Relaxed structures from a DFT study of one impact of a neutral 25 eV Ar atom on α-cristobalite SiO2(101) with 2.4 OSiMe3 and 2.4 OH per nm²; incident along the normal, aimed at a point 0.1 Å from the highest Si atom, on a line that passes 0.87 Å from H 2.2 Å above the top and 1.28 Å from C 1.2 Å above the top

They can include metastable forms, forms that only their symmetry keeps from distorting, and reference structures, such as a clean host or a free molecule. Many lattices were held, and may come from another functional. Learned potentials proposed many of the starting structures, and made any amorphous part.

A slab after an impact (11 C, 45 H, 64 O and 36 Si atoms, net moment 1 μB), relaxed in r2SCAN with the first 40 atoms held:
156
Lattice="12.8567 0 0 -2.0524 12.6918 0 0 0 26.1" pbc="T T F"
H 7.08 2.814 2
H 3.353 5.987 2
H -0.375 9.16 2
H 8.755 12.333 2
H 1.73 0.184 2.474
H 10.859 3.357 2.474
H 7.132 6.53 2.474
H 3.405 9.703 2.474
O 5.86 1.102 3.332
O 2.133 4.275 3.332
O 11.262 7.448 3.332
O 7.535 10.621 3.332
Si 6.589 2.542 3.355
Si 2.862 5.715 3.355
Si -0.866 8.888 3.355
Si 8.264 12.061 3.355
Si 2.254 0.294 3.843
O 9.266 0.518 3.773
Si 11.383 3.467 3.843
O 5.539 3.691 3.773
Si 7.656 6.64 3.843
O 1.812 6.864 3.773
Si 3.929 9.813 3.843
O 10.941 10.037 3.773
O 0 2.816 3.898
O 9.129 5.989 3.898
O 5.402 9.162 3.898
O 1.675 12.335 3.898
Si 5.232 0.017 4.345
O 2.383 1.84 4.29
Si 1.505 3.19 4.345
O 11.512 5.013 4.29
Si 10.634 6.363 4.345
O 7.785 8.186 4.29
Si 6.907 9.536 4.345
O 4.058 11.358 4.29
O 7.806 2.577 4.414
O 4.078 5.75 4.414
O 0.351 8.923 4.414
O 9.48 12.096 4.414
Si 9.103 1.724 4.84
Si 1.649 8.068 4.849
O 10.416 2.671 4.878
Si 5.378 4.89 4.857
O 6.689 5.842 4.88
O 2.962 9.014 4.877
Si 10.776 11.235 4.863
O -0.768 12.186 4.879
O 1.568 3.814 5.846
O 6.966 10.155 5.844
O 5.309 0.619 5.853
O 10.671 6.943 5.862
O 8.854 1.156 6.325
O 5.185 4.289 6.346
O 1.41 7.503 6.341
O 10.554 10.661 6.363
O 0.498 1.95 7.31
O 6.033 8.229 7.337
O 2.17 11.422 7.304
Si 4.9 0.194 7.362
Si 1.159 3.418 7.361
Si 10.299 6.617 7.404
Si 6.579 9.748 7.363
O 9.645 5.143 7.506
O 11.119 0.612 7.56
O 3.693 7.076 7.571
Si 9.617 1.179 7.746
O -0.101 10.13 7.727
O 7.391 3.787 7.765
Si 5.866 4.33 7.82
Si 2.169 7.567 7.773
Si -1.596 10.726 7.827
O 3.787 1.221 7.934
O 9.23 7.7 7.937
O 5.441 10.736 7.943
O 0.055 4.45 7.95
Si 12.548 0.924 8.262
O 2.441 3.455 8.345
O 11.62 6.707 8.341
Si 5.135 7.268 8.285
O 7.861 9.902 8.335
Si 1.372 10.45 8.324
O 6.172 0.232 8.363
O 9.706 2.679 8.364
Si 8.851 4.059 8.404
O 5.885 5.84 8.391
O 2.168 9.053 8.4
O -1.515 12.249 8.369
O 8.795 0.237 8.754
O 5.021 3.382 8.819
O 1.386 6.579 8.786
Si 3.65 2.521 8.889
Si -0.015 5.781 8.873
Si 9.059 8.983 8.908
O 10.417 9.865 8.91
Si 5.387 12.05 8.888
O 12.395 1.493 9.779
O 4.938 7.921 9.762
O 1.293 11.091 9.815
H 12.041 2.391 9.877
O 8.668 4.562 9.946
H 1.034 12.025 9.885
O 3.326 1.992 10.372
O -0.278 5.367 10.415
O 8.687 8.499 10.392
H 9.466 4.623 10.492
H 5.421 7.519 10.498
O 5.297 11.68 10.452
H 7.206 2.139 10.791
H 11.391 8.225 10.839
H 0.283 8.486 10.908
H 10.008 0.284 11.151
H 5.673 1.375 11.217
C -0.571 8.051 11.444
C 6.702 1.528 11.553
H 0.911 3.456 11.592
Si -0.251 6.262 11.835
Si 5.557 12.619 11.805
H 5.056 3.732 11.891
H 2.218 6.408 11.917
Si 3.059 2.271 11.991
Si 8.664 8.291 12.025
C 9.411 0.363 12.066
H 0.646 1.768 12.056
H 6.623 6.879 12.104
H 6.207 8.623 12.176
C 1.26 2.654 12.252
H 8.708 10.704 12.345
H 9.47 1.409 12.4
H -0.677 8.616 12.379
H 6.684 2.119 12.477
C 4.167 3.676 12.528
H 3.655 4.642 12.478
H 10.304 5.642 12.529
C 6.913 7.853 12.521
H 0.806 12.543 12.463
C 1.422 6.199 12.643
H 10.319 10.041 12.628
C 9.253 9.873 12.811
H 7.836 12.45 12.843
H 4.48 0.414 12.908
C 3.421 0.687 12.9
C 11.317 5.47 12.919
H 11.492 4.388 12.99
H 1.636 5.245 13.133
H 3.901 11.322 13.155
H 1.087 2.968 13.29
C 4.946 11.633 13.26
H 1.468 6.986 13.408
H 5.554 10.727 13.38
H 4.51 3.537 13.562
H 6.826 7.773 13.611
H 3.094 0.785 13.944
H 11.335 5.879 13.937
H 9.073 9.901 13.892
H 5.039 12.213 14.188
